Simulation summary

HSE06 (partly with r²SCAN force constants) + T-matrix and Boltzmann transport run on C [Fd-3m], interstitial Ni, neutral (remark: the same calculation in r2SCAN missed its lab check; from a small supercell, whose images affect the defect strongly; rough, as an atom is too loosely held to be harmonic) finished: phononic thermal conductivity at room temperature with 1 × 10¹⁷ defects per cubic centimeter = 2580 W/m-K, phonon thermal conductivity at room temperature and a defect density of 1 × 10¹⁸ cm⁻³ = 2370 W/m-K, lattice thermal conductivity (LTC) with 1 × 10^19 defects/cm^3 at room temperature = 1500 W/m-K, κL at room temperature with 1 × 10²⁰ defects/cm³ = 423 W/m-K
PBEsol (partly with r²SCAN force constants) + T-matrix and Boltzmann transport run on wurtzite AlN [P63mc], Au on Al's site, charge -2, no free-carrier scattering, 1e20 defects/cm³ (remark: the same calculation in r2SCAN missed its lab check on dopants that give free carriers; the defect's scattering is probably a little low; may not be converged in the phonon mesh; from a small supercell, whose images affect the defect strongly; rough, as an atom is too loosely held to be harmonic) finished: phonon thermal conductivity normal to the c-axis at room temperature = 111 W/m-K, κL ∥ c at room temperature = 108 W/m-K
PBEsol (partly with r²SCAN force constants) + T-matrix and Boltzmann transport run on 3C-SiC [F-43m], Ti on Si's site, neutral, 1e20 defects/cm³ (remark: the same calculation in r2SCAN missed its lab check; may not be converged in the phonon mesh; from a small supercell, whose images affect the defect strongly) finished: lattice thermal conductivity at room temperature with defect scattering from the mass difference only = 349 W/m-K, lattice thermal conductivity κL at room temperature including only the force-constant perturbation of the defect = 317 W/m-K
PBEsol (partly with r²SCAN force constants) + T-matrix and Boltzmann transport run on beta-trisilicon tetranitride [P63/m], interstitial O, charge state -2, free-carrier scattering neglected, defect concentration 1 × 10²⁰ cm⁻³, directionally averaged (remark: the same calculation in r2SCAN missed its lab check on dopants that give free carriers; the defect's scattering is probably a little low; this method makes the pure crystal's conductivity far too high) finished: lattice thermal conductivity κL at room temperature with the defect modeled as a massless force-constant perturbation = 103 W/m-K
r²SCAN + T-matrix and Boltzmann transport run on ZnInGaO4 (IGZO) [R3m], substitutional H on the O site, ordered cell, site: O (nearest neighbors 1 Ga, 3 Zn), charge state: +1, defect conc.: 1e20 cm^-3, carrier scattering excluded (remark: this method missed its lab check on dopants that give free carriers; the defect's scattering is probably a little low; the real, disordered material conducts heat much less well) finished: phonon thermal conductivity normal to the c-axis at room temperature = 22.0 W/m-K, κL ∥ c at room temperature = 17.3 W/m-K
HSE06 (partly with r²SCAN force constants) + T-matrix and Boltzmann transport run on zinc-blende GaP [F-43m], F on P's site, charge +2, F relaxed off the site, no free-carrier scattering (remark: the same calculation in r2SCAN missed its lab check on dopants that give free carriers; the defect's scattering is probably a little low) finished: phononic thermal conductivity at room temperature with 1 × 10¹⁷ defects per cubic centimeter = 113 W/m-K, phonon thermal conductivity at room temperature and a defect density of 1 × 10¹⁸ cm⁻³ = 103 W/m-K, lattice thermal conductivity (LTC) with 1 × 10^19 defects/cm^3 at room temperature = 68.1 W/m-K, κL at room temperature with 1 × 10²⁰ defects/cm³ = 30.7 W/m-K, lattice thermal conductivity at room temperature for a defect concentration of 1 × 10²¹ cm⁻³ = 11.5 W/m-K
PBEsol (partly with r²SCAN force constants) + T-matrix and Boltzmann transport run on zinc-blende gallium monoarsenide, substitutional O on the As site, defects of charge +1 at 1 × 10²⁰ cm⁻³, no scattering by free electrons or holes (remark: the same calculation in r2SCAN missed its lab check on dopants that give free carriers) finished: lattice thermal conductivity at room temperature with defect scattering from the mass difference only = 31.6 W/m-K
HSE06 (partly with r²SCAN force constants) + T-matrix and Boltzmann transport run on zinc-blende aluminium arsenide [F-43m], substitutional Ti on the Al site, charge state +1, free-carrier scattering neglected (remark: the same calculation in r2SCAN missed its lab check on dopants that give free carriers; the defect's scattering is probably a little low) finished: phononic thermal conductivity at room temperature with 1 × 10¹⁷ defects per cubic centimeter = 99.9 W/m-K, phonon thermal conductivity at room temperature and a defect density of 1 × 10¹⁸ cm⁻³ = 98.0 W/m-K, lattice thermal conductivity (LTC) with 1 × 10^19 defects/cm^3 at room temperature = 83.9 W/m-K, κL at room temperature with 1 × 10²⁰ defects/cm³ = 44.1 W/m-K, lattice thermal conductivity at room temperature for a defect concentration of 1 × 10²¹ cm⁻³ = 15.5 W/m-K